## wurtzite GaN (space group P63mc), Pd on Ga's site, charge 0, spin 3/2, about C3v symmetry, nucleus: N with 3 Ga at 1.93 to 1.94 Å and 1 Pd at 2.09 Å, 2.09 Å from the atom with the most spin, mean of 4 alike
r2SCAN on HSE06 geometries results
¹⁴N nuclear quadrupole coupling constant: 0.85 MHz
site spin magnetisation (Voronoi-cell integration): 0.330 electrons

## Si vacancy defect near the (001) Si/Si$_2$N$_2$O interface, 3.5 Å into the Si from interface 2, at a site bonded to 4 Si
r2SCAN results
remark: one site in one model; a nearby site is lower; a lower state of another sort isn't counted; includes a wider rearrangement of the stack; the carrier is trapped on other atoms nearby; not converged with the cell's size; the same calculation in HSE06 missed its lab check
effective correlation energy U_eff at charge state -1: 0.27 eV

## amorphous In-Ga mixed oxide with a molar In-to-Ga ratio of 1:1, In atom (neighbours O at 2.06, 2.10, 2.16, 2.22 and 2.29 Å; nearest metal Ga at 2.84 Å; 2.72 Å from the defect) at an O vacancy holding one H (charge 0; as H on metal; the missing O was bonded to 3 In and 1 Ga; nearest metals Ga at 1.7 Å, In at 2.2 Å, In at 2.7 Å, In at 2.8 Å and Ga at 3.5 Å)
r2SCAN results
remark: not checked against measurements; a learned potential made the glass; this method's Ga and In couplings were 30 to 70% too small in two measured radicals; the isotropic part lacks core polarization; this form is never the stable one in HSE06
isotropic hyperfine interaction with the indium-115 nucleus: 706 MHz
principal hyperfine parameter A$_{ii}$ of ¹¹⁵In (smallest in magnitude): 668 MHz
¹¹⁵In HFCC (intermediate-magnitude principal component): 677 MHz
¹¹⁵In hyperfine interaction along the principal axis of strongest coupling: 771 MHz

## Ge (germanium), (S$_{Ge}$ + As$_{Ge}$) complex, in its lowest form at each charge
HSE06 results
minimum principal component of the elastic dipole tensor, charge state +1, Fermi level at the valence band maximum (positive for expansion): -3.1 eV
second-largest principal value of the elastic dipole tensor P$_{ij}$ at q = +1 with the Fermi level at the valence band edge (positive sign for expansion): -3.1 eV
elastic dipole tensor, max. principal value (q = +1, E$_F$ at VBM, > 0 for expansion): 11.9 eV

## tetragonal SrTiO3 (space group I4/mcm), Cr on Ti's site, net spin 2 μB at charge 0 and 3 μB at charge -1
DD-r2SCAN results
remark: depends on the cell's size; may include a distortion of the host itself
(0/-) CTL above the VBM: 1.36 eV
(0/-) CTL below the CBM: 2.39 eV

## 3C-SiC(001)-2×1, otherwise covered with H, reaction SiH3* → SiH2* + H* (decomposition of an adsorbed fragment; the group's H moves to a surface Si atom that is bonded to its site) at the two atoms of one dimer (Si-SiH3 and bare Si), 1.52 nm² cell
ωB97M-V//r2SCAN+rVV10 results
remark: not checked against measurements
reaction energy ΔE: 0.03 eV

## clean Ta(110), ordered monolayer of the amine C4H11N (R-NH2 → RNH2*, R = butyl), 5.21 molecules per nm², 2 per cell
rev-vdW-DF2 results
no. of gauche bonds in tails: 0 per cell
mean molecule–substrate bond count: 1 per molecule
avg. bond length, adsorbate N to substrate Ta: 2.33 Å

## InGaZnO$_4$ (IGZO) (space group P2/m, no. 10), (O$_{i}$ + Hf$_{In}$) complex, with its cations ordered, on the In site with 6 O neighbours at a mean 2.19 Å, net spin 1 μB at charge 0 and 0 μB at charge -1
HISS results
remark: one charge is never the lowest (negative U); this method missed its lab check
(0/-) CTL above the VBM: 2.81 eV
(0/-) CTL below the CBM: 1.23 eV